Simulation summary

crystal, system, functional, remark, result
Ru segregant at the Ti-terminated Cu(111)/TiN(111) coincidence interface, "Γ = 1/0.66 atoms/nm², 4:3 interface supercell, twisted by 30°, TiN lattice strained -2.4% and -2.4%", DFT-r2SCAN, "not checked against measurements; an idealized interface, with no sites tried inside the TiN; the conductor would break within itself first", free-surface segregation energy from a substitutional site in bulk Cu (negative if bound) (solute on the TiN fracture surface) -0.76 eV
Ti at the Σ5 (001) twist grain boundary in fcc Cu, one solute atom per 0.64 nm², DFT-r2SCAN, not checked against measurements, free-surface segregation energy from a substitutional site in bulk Cu (negative if bound) (solute at its most stable site on either fracture surface) -0.11 eV